Calculated properties

## MgHg<sub>3</sub>Se<sub>2</sub>Te<sub>2</sub> (Cmm2), neutral Te<sub>Se</sub>, 32-atom supercell, referenced to the pure elements
DFT (LDA) results
formation energy: 0.36 eV

## Mg<sub>3</sub>Pb<sub>4</sub>S<sub>7</sub> (R-3m), neutral V<sub>S</sub> (site 2 of 4), 42-atom supercell, referenced to the pure elements
r2SCAN+rVV10 results
remark: doubtful: it includes the strain energy of another functional's geometry
formation energy: 2.24 eV

## H3KO2 (P21/c, no. 14), Rb replacing K, site fraction 1/8
DFT (r2SCAN) results
calculated widest gap near the Fermi level: 5.122 eV
calculated gap between filled and empty levels: 5.122 eV

## Hg<sub>3</sub>Zn<sub>2</sub>Te<sub>5</sub> (R3m), (11-20) face, 6.7-Å-thick slab
hybrid DFT (HSE06) results
surface energy: 0.18 J/m²

## AgAl<sub>3</sub>In<sub>2</sub>Se<sub>8</sub> (P-4)
DFT (PBEsol) results
bulk modulus: 33 GPa

## Cs<sub>2</sub>PbCl<sub>2</sub>Br<sub>2</sub> (I4/mmm)
optB88-vdW results
volume: 39.6 Å³ per atom

## Sr<sub>2</sub>SeBr<sub>2</sub> (R-3m)
HLE17 results
mean electron effective mass: 0.85 electron masses

## Pt<sub>6</sub>Ge<sub>3</sub>Si (C2/m), Au<sub>Pt</sub> (next to 3 Ge, 5 Pt and 2 Si), 1 out of 18
OFR2 results
density of states within about 0.4 eV of the Fermi level: 0.344 states/eV per atom

## Zr<sub>2</sub>TiZn<sub>3</sub>, (101)-oriented film, ~12 Å thick ({310} of the parent cubic lattice), outermost Zn replaced by Mg
DFT (r2SCAN) results
remark: doubtful: the cells may be in different spin or electronic states, so their differences needn't come from the stated change
net magnetic moment: 0.25 μB per atom

## SrAu<sub>2</sub>Sn<sub>2</sub> (P4/nmm), (100) face, 7.0-Å-thick slab
DFT (r2SCAN) results
remark: doubtful
density of states within about 0.2 eV of the Fermi level: 0.477 states/eV per atom

## ilmenite-type zinc metastannate, (0001) face, 4.7-Å-thick slab
DFT (r2SCAN) results
mean distance to the nearest neighbour: 1.930 Å
distance between the film's outermost nuclei: 2.884 Å
shortest distance between two atoms: 1.897 Å

## Co3GaN (R-3m), C substituting for N, 1 in 7
DFT (PBEsol) results
density of states within about 0.4 eV of the Fermi level: 0.794 states/eV per atom
spin polarisation near the Fermi level: -20.39 %
net spin moment of the cell: 15.54 μB
largest spin moment on one atom: 0.761 μB

## GaGe<sub>2</sub>Sb (I-42d), (110) face, 8.4-Å-thick slab
r2SCAN+SOC results
work function: 4.51 eV

## YAuCuSi<sub>2</sub> (I-4m2), (100) face, 10.1-Å-thick slab
hybrid DFT (HSE06) results
density of states within about 0.2 eV of the Fermi level: 0.276 states/eV per atom

## Cu<sub>2</sub>ZrSSeTe (C2/m)
DFT (PBEsol) results
shear modulus (Hill average): 19.74 GPa
Young's modulus (Hill average): 51.67 GPa
Poisson's ratio (Hill average): 0.309
longitudinal speed of sound in a polycrystal: 3.523 km/s
transverse speed of sound in a polycrystal: 1.852 km/s
elastic Debye temperature: 220.1 K

## MgZn5S5Se (Cm), neutral Zn vacancy (site 1 of 5), 36-atom cell
DFT (r2SCAN) results
calculated widest gap near the Fermi level: 2.285 eV
calculated gap between filled and empty levels: 0.000 eV

## SrMg<sub>2</sub>Ag, (001)-oriented film, ≈13 Å thick, Mg → Cd substitution at the outermost Mg sites
MS-PBEl results
remark: doubtful
density of states within about 0.2 eV of the Fermi level: 0.527 states/eV per atom

## Ca<sub>3</sub>Ir<sub>2</sub>Si<sub>4</sub> (C2/m), Sr<sub>Ca</sub> (8-fold site), 1 out of 9
hybrid DFT (HSE06) results
density of states within about 0.4 eV of the Fermi level: 0.329 states/eV per atom

## VTa<sub>2</sub>NbC<sub>4</sub> (R-3m), (11-20) face, 4.6-Å-thick slab
HSE12 results
density of states within about 0.2 eV of the Fermi level: 0.353 states/eV per atom

## rhombohedral BiAlO3 (R3c), Te substituting for Al, 1 in 8
DFT (PBEsol) results
calculated gap between filled and empty levels: 0.000 eV

## Cs<sub>2</sub>Rb<sub>2</sub>OAt<sub>2</sub> (I4/mmm), (100) face, 5.7-Å-thick slab
hybrid DFT (HSE06) results
mean distance to the nearest neighbour: 2.997 Å
distance between the film's outermost nuclei: 3.879 Å
shortest distance between two atoms: 2.644 Å

## ScAg<sub>2</sub>InO<sub>4</sub> (P-3m1)
TM results
remark: doubtful: it includes the strain energy of another functional's geometry
formation energy: -1.71 eV per atom

## MoFeRh14 (P4/mmm), Pd substituting for Rh (site 2 of 5), 1 in 28
DFT (r2SCAN) results
remark: doubtful
lattice constant a: 5.392 Å
lattice constant c: 7.591 Å
mean distance from the doped site to its 12 nearest neighbours: 2.724 Å
change in volume per atom: 0.249 %

## TaCo2B4 (Immm)
hybrid DFT (HSE06) results
calculated band gap: 0.00 eV